Calculated properties

crystal & space group & functional & mean Bader charge on copper atoms [e] & mean Bader charge on indium atoms [e] \\
\hline
CuIn & P6/mmm & r2SCAN meta-GGA & -0.26 & 0.26 \\